Calculated properties

p(2×2) asymmetric-dimer reconstruction of clean Si(100), S atom (bonded to 2 O) of intact adsorbed SO2, at a coverage of 0.85/nm² by r2SCAN on r2SCAN+rVV10 geometries (remark: less sure, as electrons probably drifted into a level that the hole pulls down) -> Bader charge of S (with the core hole, counting its charge) 0.95 e, adsorbate's gain of Bader electrons with the core hole (which overstates the charge transfer) 0.41